Computed values

According to DFT (r2SCAN), the (101) CaBi2S2F4 surface (No. 139) has a γ_surf of 0.57 J m-2.